{"formula": "CuRa₂Si₂O₇", "sg": "#113", "xc": "r2SCAN", "electron density of states mass [m_e]": 24, "effective density of conduction states at 300 K [per cm³]": 2.9e+21, "distance to the next conduction band of its spin [eV]": 2.15, "hole mass [m_e]": 3.9, "hole density of states mass [m_e]": 8.3, "effective density of valence states at 300 K [per cm³]": 6e+20}
{"formula": "ordered Ta₁.₅Nb₀.₅CAs", "sg": "#156", "xc": "r2SCAN", "plasma frequency [eV]": 5.31, "rms Fermi velocity [×10⁵ m/s]": 7.25, "resistivity times mean free path [×10⁻¹⁶ Ω m²]": 13.0, "lowest plasma frequency [eV]": 5.11, "highest plasma frequency [eV]": 5.67, "resistivity times mean free path along best axis [×10⁻¹⁶ Ω m²]": 11.9}